DFT results

## matlockite (lead fluorochloride)
r2SCAN+rVV10 results
calculated density: 7.24 g/cm^3
formation energy with respect to competing phases: -47 meV per atom
cohesive energy per atom: 3.86 eV/atom
experiment: density = 7.21 g/cm³ (matlockite)

## NiSc2RuTe2 (space group I-42d)
r2SCAN+rVV10 results
electron density-of-states effective mass: 1.41 mₑ
lightest principal electron mass: 0.75 mₑ
largest principal value of the conduction-band effective mass tensor: 1.57 mₑ
energy separation to the next conduction band at the CBM: 0.12 eV
hole density-of-states effective mass: 0.47 mₑ
mh* along the lightest direction: 0.41 mₑ